First-principles data

[harmonic transition-state theory on RPBE//rev-vdW-DF2] reaction Zr(CH3)2Cp2* → Zr(CH3)Cp2* + CH3* on Al-terminated D023-ZrAl3(110) (remark: the barrier may be too low, as DFT didn't follow the whole path; the barrier may be far too high, as the path may not begin at the reactant's lowest pose; the reactant is unbound in this method, so this means little): log10(k_1/s⁻¹), forward step, T = 200 °C = 8.3, log10(k_1/s⁻¹), forward step, T = 300 °C = 9.2, log10(k_1/s⁻¹), forward step, T = 400 °C = 9.8
[harmonic transition-state theory on optB88-vdW//rev-vdW-DF2] Al(CH₃)₂Cl(ads) → Al(CH₃)₂(ads) + Cl(ads) on Al-terminated RuAl(100), CH₃-precovered at 6.5 nm⁻², A = 1.07 nm² (remark: the same calculation in rev-vdW-DF2 missed its lab check on clean surfaces' barriers; an adsorbed state may be short-lived; the saddle has no imaginary mode on a rigid slab; the layer rearranges into a higher form than its reference, and a lower one may exist; may be too fast, as any rise to the separated fragments isn't counted): log10(k_1/s⁻¹), forward step, T = 200 °C = -3.7, log10(k_1/s⁻¹), forward step, T = 300 °C = -1.5, log10(k_1/s⁻¹), forward step, T = 400 °C = 0.1
[harmonic transition-state theory on rev-vdW-DF2] dissociation of adsorbed Ni(C₂H₅)Cl into adsorbed NiCl and C₂H₅ on the Al-terminated NiAl(100) surface (remark: this method missed its lab check on barriers): log10(k_1/s⁻¹), forward step, T = 200 °C = 8.1, log10(k_1/s⁻¹), forward step, T = 300 °C = 9.0, log10(k_1/s⁻¹), forward step, T = 400 °C = 9.7, log10 of the reverse rate coefficient in s⁻¹ per surface site at 300 °C, for unit coverages of the reacting species = 6.8
[harmonic transition-state theory on RPBE//rev-vdW-DF2] reaction Ti(N(CH3)2)3(Cp)* → Ti(N(CH3)2)3* + (Cp)* on Si-terminated C54-TiSi2(111) precovered with 3.3 N(CH3)2 per nm², A = 1.82 nm² (remark: may be too fast, as any rise to the separated fragments isn't counted; the reactant is unbound in this method, so this means little): log10(k_1/s⁻¹), forward step, T = 200 °C = -29.3, log10(k_1/s⁻¹), forward step, T = 300 °C = -22.2, log10(k_1/s⁻¹), forward step, T = 400 °C = -17.2
[harmonic transition-state theory on rev-vdW-DF2] reaction Ru(acac)3* + O* → Ru(acac)2* + CH3C(O)2CHC(CH3)O* on Ru(10-15) precovered with 5.9 O per nm², 1.69 nm² cell, acac: acetylacetonate (remark: this method missed its lab check on clean surfaces' barriers; the layer rearranges into a higher form than its reference, and a lower one may exist; the search may have missed a lower arrangement of the layer; the barrier may be too low, as DFT didn't follow the whole path; DFT didn't follow the whole path; may be too fast, as any rise to the separated fragments isn't counted): log10 of the forward rate coefficient in s⁻¹ per surface site at 200 °C, for unit coverages of the reactants = -6.9, log10 of the forward rate coefficient in s⁻¹ per surface site at 300 °C, for unit coverages of the reactants = -3.6, log10 of the forward rate coefficient in s⁻¹ per surface site at 400 °C, for unit coverages of the reactants = -1.3
[harmonic transition-state theory on RPBE//rev-vdW-DF2] loss of the CH₃N(CH₂)CH₂CH(CH₃)O ligand from adsorbed Cu(CH₃N(CH₂)CH₂CH(CH₃)O), leaving Cu* and CH₃N(CH₂)CH₂CH(CH₃)O* on Al/Cu-terminated θ-CuAl₂(101) (remark: the surface itself rearranges; an earlier saddle may be higher): log10(k_1/s⁻¹), forward step, T = 200 °C = 6.0, log10(k_1/s⁻¹), forward step, T = 300 °C = 7.1, log10(k_1/s⁻¹), forward step, T = 400 °C = 7.9, log10 of the reverse rate coefficient in s⁻¹ per surface site at 300 °C, for unit coverages of the reacting species = 8.2
[harmonic transition-state theory on rev-vdW-DF2] SiCl₂F* → SiClF* + Cl* on Si-terminated HfSi(210) (b < c < a) (remark: this method missed its lab check on barriers): log10(k_1/s⁻¹), forward step, T = 200 °C = 11.9, log10(k_1/s⁻¹), forward step, T = 300 °C = 12.1, log10(k_1/s⁻¹), forward step, T = 400 °C = 12.2, log10 of the reverse rate coefficient in s⁻¹ per surface site at 300 °C, for unit coverages of the reacting species = 11.0
[harmonic transition-state theory on optB88-vdW//rev-vdW-DF2] HCHO* → HCO* + H* on Rh(111) precovered with 1.3 hfac nm⁻², 1.57 nm² cell, hfac: hexafluoroacetylacetonate (remark: the same calculation in rev-vdW-DF2 missed its lab check on clean surfaces' barriers): log10(k_1/s⁻¹), forward step, T = 200 °C = 12.1, log10(k_1/s⁻¹), forward step, T = 300 °C = 12.3, log10(k_1/s⁻¹), forward step, T = 400 °C = 12.5, log10 of the reverse rate coefficient in s⁻¹ per surface site at 300 °C, for unit coverages of the reacting species = 7.6
[harmonic transition-state theory on rev-vdW-DF2] dissociation of adsorbed SiIOH into adsorbed OH and SiI on the Si-terminated Mo₅Si₃(110) surface (remark: this method missed its lab check on barriers; the barrier may be too low, as DFT didn't follow the whole path): log10(k_1/s⁻¹), forward step, T = 200 °C = 3.6, log10(k_1/s⁻¹), forward step, T = 300 °C = 5.1, log10(k_1/s⁻¹), forward step, T = 400 °C = 6.1, log10 of the reverse rate coefficient in s⁻¹ per surface site at 300 °C, for unit coverages of the reacting species = 6.9
[harmonic transition-state theory on r²SCAN+rVV10//rev-vdW-DF2] CH₃CH₂CH₂CH* → CH₃CH₂CH₂C* + H*, Al/Cu-terminated η2-CuAl(001), axes b < c < a (remark: the same calculation in rev-vdW-DF2 missed its lab check on barriers): log10(k_1/s⁻¹), forward step, T = 200 °C = -1.3, log10(k_1/s⁻¹), forward step, T = 300 °C = 1.2, log10(k_1/s⁻¹), forward step, T = 400 °C = 3.1, log10 of the reverse rate coefficient in s⁻¹ per surface site at 300 °C, for unit coverages of the reacting species = 3.9
[harmonic transition-state theory on RPBE//rev-vdW-DF2] the reaction SiH3Cl* → SiH2Cl* + H* on Co/Si-terminated CoSi(100) precovered with 1.9 (EtCp) per nm², 1.56 nm² cell (remark: it may split as it lands): log10(k_1/s⁻¹), forward step, T = 200 °C = 9.6, log10(k_1/s⁻¹), forward step, T = 300 °C = 10.3, log10(k_1/s⁻¹), forward step, T = 400 °C = 10.8
[harmonic transition-state theory on optB88-vdW//rev-vdW-DF2] the reaction Ni(CH2CHCH2)2* → Ni(CH2CHCH2)(CH2CHCH)* + H* on Si-terminated NiSi2(111) precovered with 15.6 Ni per nm², 1.15 nm² cell (remark: the same calculation in rev-vdW-DF2 missed its lab check on clean surfaces' barriers; an adsorbed state may be short-lived; the barrier may be too low, as DFT didn't follow the whole path; may be too fast, as any rise to the separated fragments isn't counted): log10(k_1/s⁻¹), forward step, T = 200 °C = 7.9, log10(k_1/s⁻¹), forward step, T = 300 °C = 8.8, log10(k_1/s⁻¹), forward step, T = 400 °C = 9.4
[harmonic transition-state theory on RPBE//rev-vdW-DF2] surface reaction CH₃CH_ads → CH₂CH_ads + H_ads on Ti₅Si₃(0001), Si/Ti termination (remark: the program warned about an electronic state): log10(k_1/s⁻¹), forward step, T = 200 °C = 5.4, log10(k_1/s⁻¹), forward step, T = 300 °C = 6.7, log10(k_1/s⁻¹), forward step, T = 400 °C = 7.7, log10 of the reverse rate coefficient in s⁻¹ per surface site at 300 °C, for unit coverages of the reacting species = -1.1
[harmonic transition-state theory on r²SCAN+rVV10//rev-vdW-DF2] N abstraction from N₂O* forming NO* and N* on Ir(111) functionalized with 3.1 acac per nm², 1.61 nm² cell, acac: acetylacetonate (remark: the same calculation in rev-vdW-DF2 missed its lab check on clean surfaces' barriers; an adsorbed state may be short-lived; the layer has a lower arrangement that the search missed; the barrier may be far too high, as the path may not begin at the reactant's lowest pose; the search may have missed a lower arrangement of the layer): log10(k_1/s⁻¹), forward step, T = 200 °C = 2.4, log10(k_1/s⁻¹), forward step, T = 300 °C = 4.3, log10(k_1/s⁻¹), forward step, T = 400 °C = 5.6
[harmonic transition-state theory on RPBE//rev-vdW-DF2] Mo((CH₃)₃CN)2(N(CH₃)₂)2* dissociating to Mo(CH₃C(CH₂)(CH₃)N)((CH₃)₃CN)(N(CH₃)₂)2* + H* on Mo(110) with θ(B) = 24.0 nm⁻², A = 1.75 nm² (remark: the barrier may be far too high, as the path may not begin at the reactant's lowest pose; the search may have missed a lower arrangement of the layer; may be too fast, as any rise to the separated fragments isn't counted): log10(k_1/s⁻¹), forward step, T = 200 °C = -14.8, log10(k_1/s⁻¹), forward step, T = 300 °C = -10.3, log10(k_1/s⁻¹), forward step, T = 400 °C = -7.1, base-10 logarithm of the reactive sticking coefficient at 300 °C = -32.1
[harmonic transition-state theory on rev-vdW-DF2] reaction RhCl(CO)* → RhCl* + CO* on Al/Rh-terminated RhAl(110) precovered with 4.0 Cl per nm², A = 1.01 nm² (remark: this method missed its lab check on clean surfaces' barriers; the layer rearranges into a higher form than its reference, and a lower one may exist; the barrier may be too high, as the path starts above the reactants' lowest state): log10(k_1/s⁻¹), forward step, T = 200 °C = 1.9, log10(k_1/s⁻¹), forward step, T = 300 °C = 3.8, log10(k_1/s⁻¹), forward step, T = 400 °C = 5.1
[harmonic transition-state theory on RPBE//rev-vdW-DF2] CHCHCHCHCO* dissociation to CCHCHCHCO* + H* at the (111) surface of platinum: log10(k_1/s⁻¹), forward step, T = 200 °C = 7.3, log10(k_1/s⁻¹), forward step, T = 300 °C = 8.3, log10(k_1/s⁻¹), forward step, T = 400 °C = 9.1, log10 of the reverse rate coefficient in s⁻¹ per surface site at 300 °C, for unit coverages of the reacting species = 7.2
[harmonic transition-state theory on RPBE//rev-vdW-DF2] reaction Si2Cl6* → 2 SiCl3* on Ni/Si-terminated NiSi(111) precovered with 0.6 iPr-dad per nm², 1.54 nm² cell, iPr-dad: 1,4-diisopropyl-1,4-diazabutadiene (remark: only an estimate, as no saddle converged; may be too fast, as any rise to the separated fragments isn't counted; the reactant is unbound in this method, so this means little): log10(k_1/s⁻¹), forward step, T = 200 °C = 1.7, log10(k_1/s⁻¹), forward step, T = 300 °C = 3.5, log10(k_1/s⁻¹), forward step, T = 400 °C = 4.8
[harmonic transition-state theory on RPBE//rev-vdW-DF2] SiH₃Cl* → SiH₃* + Cl* on Br-precovered, Si-terminated Mo₃Si(110) (7.4 Br/nm²), A = 1.35 nm² (remark: the layer rearranges into a higher form than its reference, and a lower one may exist; the reactant is unbound in this method, so this means little): log10(k_1/s⁻¹), forward step, T = 200 °C = -13.7, log10(k_1/s⁻¹), forward step, T = 300 °C = -9.5, log10(k_1/s⁻¹), forward step, T = 400 °C = -6.6
[harmonic transition-state theory on rev-vdW-DF2] the reaction Co(iPr-amd)2* + H* → Co(iPr-amd)* + HiPr-amd* on Co/Si-terminated CoSi2(110), HiPr-amd: N,N'-diisopropylacetamidine, iPr-amd: N,N'-diisopropylacetamidinate (remark: this method missed its lab check on barriers; the saddle is only one stage's, and another may be higher; the barrier may be far too high, as the path may not begin at the reactant's lowest pose; DFT didn't follow the whole path): log10 of the forward rate coefficient in s⁻¹ per surface site at 200 °C, for unit coverages of the reactants = 7.1, log10 of the forward rate coefficient in s⁻¹ per surface site at 300 °C, for unit coverages of the reactants = 8.1, log10 of the forward rate coefficient in s⁻¹ per surface site at 400 °C, for unit coverages of the reactants = 8.9, log10 of the reverse rate coefficient in s⁻¹ per surface site at 300 °C, for unit coverages of the reacting species = -17.9
[harmonic transition-state theory on rev-vdW-DF2] reaction HfCpNCl2* → HfCpNCl* + Cl* on Hf/N-terminated HfN(100) (remark: this method missed its lab check on barriers): log10(k_1/s⁻¹), forward step, T = 200 °C = 11.5, log10(k_1/s⁻¹), forward step, T = 300 °C = 11.7, log10(k_1/s⁻¹), forward step, T = 400 °C = 11.8, log10 of the reverse rate coefficient in s⁻¹ per surface site at 300 °C, for unit coverages of the reacting species = 8.9
[harmonic transition-state theory on rev-vdW-DF2] CF₄* dissociation to CF₃* + F* at the (0001) surface of cobalt (remark: this method missed its lab check on barriers): log10(k_1/s⁻¹), forward step, T = 200 °C = -2.4, log10(k_1/s⁻¹), forward step, T = 300 °C = 0.3, log10(k_1/s⁻¹), forward step, T = 400 °C = 2.3, log10 of the reverse rate coefficient in s⁻¹ per surface site at 300 °C, for unit coverages of the reacting species = -3.8, base-10 logarithm of the reactive sticking coefficient at 300 °C = -13.2
[harmonic transition-state theory on r²SCAN+rVV10//rev-vdW-DF2] the reaction SiH3CH3* → SiH2CH3* + H* on Si-terminated IrSi(011) (axes b < a < c) precovered with 2.5 CH2CHCH2 per nm², 1.57 nm² cell (remark: the same calculation in rev-vdW-DF2 missed its lab check on clean surfaces' barriers): log10(k_1/s⁻¹), forward step, T = 200 °C = 9.4, log10(k_1/s⁻¹), forward step, T = 300 °C = 9.7, log10(k_1/s⁻¹), forward step, T = 400 °C = 9.9, log10 of the reverse rate coefficient in s⁻¹ per surface site at 300 °C, for unit coverages of the reacting species = -9.1
[harmonic transition-state theory on r²SCAN+rVV10//rev-vdW-DF2] the reaction SiH3Cl* → SiH3* + Cl* on Ru/Si-terminated CsCl-type RuSi(110) precovered with 13.4 O per nm², 0.97 nm² cell (remark: the same calculation in rev-vdW-DF2 missed its lab check on clean surfaces' barriers; the surface itself rearranges; the layer rearranges into a lower form than its reference; it may split as it lands; the layer has a lower arrangement that the search missed; the barrier may be too high, as the path starts above the reactants' lowest state; counts from the reactant's rearranged layer; the top may be too high, as its layer is in a higher form than the reactant's; may include a further rebuilding of the surface): log10(k_1/s⁻¹), forward step, T = 200 °C = -14.4, log10(k_1/s⁻¹), forward step, T = 300 °C = -9.9, log10(k_1/s⁻¹), forward step, T = 400 °C = -6.8